Task: estimate the HSE06 ΔSCF on r2SCAN+rVV10 geometries result for a C atom (in C4H12NSi; bonded to 2 H, N and C; C-N 1.48 Å, C-C 1.52 Å) of the adsorbed product of the step O-H* + SiH2(NEt2)2 → O-SiH2(NEt2)* + HNEt2 on hydroxylated m-HfO$_{2}$($\bar{1}$11) termination (per nm²: 2.3 terminal OH, 2.3 μ-OH, 2.3 H$_{2}$O) (at a coverage of 0.76/nm²) (remark: not checked against measurements; the product may have lower forms).
Answer: C 1s binding energy shift relative to the C bonded to 2 H, N and C in SiH2(NEt2)2 vapor -0.40 eV

Task: estimate the r²SCAN result for Cl at the Σ27 (115)[1-10] symmetric tilt grain boundary in fcc Cu (substituting for Cu, 3.01 solute atoms per nm²) (remark: may depend on the cell's size; the solute changed the boundary's structure).
Answer: closest Cl-Cu approach 2.40 Å, minimum Cl-Cl internuclear distance 2.53 Å, Bader charge on the chlorine solute -0.48 e and GB expansion along the plane normal, referenced to the clean GB 0.46 Å

Q: What does r²SCAN give for a Si dangling bond with C, C, N back bonds plus an extra S, near the interface of nitrided SiO$_{2}$ and 4H-SiC(11$\bar{2}$0) (4H-SiC side, 0.7 Å from interface no. 2) (remark: one site in one model; shallow levels aren't counted; a lower structure may be missing)?
A: The favoured charge state with the Fermi energy at the 4H-SiC VBM is 0.00 e and the stable defect charge in the n-type limit (E$_{F}$ = E$_{CBM}$) of 4H-SiC is -1 e.

Task: estimate the HSE06-D3(BJ)//r2SCAN+rVV10 result for the reaction Ga(C2H5)* + 2 F* → Ga vacancy + GaF2(C2H5)(g) at a top Ga atom (originally bonded to 6 F) on GaF3(01-12) at its sixfold site (2.01 nm² cell) (remark: not checked against measurements; a state may be metastable).
Answer: energy required for desorption of the etch product 3.91 eV

Q: What does HSE06 give for a Zn–C defect pair ($\mathrm{Zn_{Si}}$–$\mathrm{C_{Si}}$) in Si (lowest-energy configuration for each charge state)?
A: The lowest principal value of the force dipole tensor at defect charge q = -2, Fermi level at the top of the valence band (positive when it dilates the crystal) is -14.5 eV, the intermediate principal value of the elastic dipole tensor (positive = expansive) for charge state -2, Fermi level at the VBM is -14.5 eV and the highest principal component of the elastic dipole tensor, P$_{max}$ (charge state -2, Fermi level at the valence band maximum, positive for expansion of the host) is -12.1 eV.

Task: estimate the r²SCAN result for an O atom (of a hydroxyl; neighbours Ga at 2.00 Å (which has 5 O), In at 2.23 Å (6 O), Ga at 2.26 Å (6 O); H at 0.981 Å; 0.98 Å from the defect) at interstitial H (charge +1; as a hydroxyl; nearest metals Ga at 2.4 Å, Ga at 2.6 Å, Ga at 2.7 Å, In at 2.8 Å and In at 2.9 Å) in amorphous indium gallium oxide with an atomic In:Ga ratio of 1:5 (remark: such values missed their lab check; a learned potential made the glass).
Answer: NQCC C_Q for ¹⁷O -5.12 MHz and electric field gradient asymmetry parameter 0.61

Q: What does ωB97M-V//ωB97X-D3(BJ) give for the product-complex minimum on the gas-phase potential energy surface for the protolysis Co(CH$_{2}$CHCH$_{2}$)(CO)$_{3}$ + HI → CoI(CO)$_{3}$ + CH$_{3}$CHCH$_{2}$ (singlet state) (remark: not checked against measurements)?
A: The enthalpy relative to the separated reactants at 298 K is -100.4 kJ mol⁻¹.

Q: What does RPBE//rev-vdW-DF2 give for Ir(CH2CHCH2)2(CH2CCH2) adsorbed on Ir(111) precovered with 5.0 CH3C per nm² (1.61 nm² cell) (remark: the same calculation in rev-vdW-DF2 missed its lab check on clean surfaces)?
A: The E$_{form}$ (ref. Ir(s), CH$_{4}$(g), H$_{2}$(g)) is 13.42 eV and the ΔE$_{ads}$ relative to the clean surface (positive = weaker adsorption) is 2.85 eV.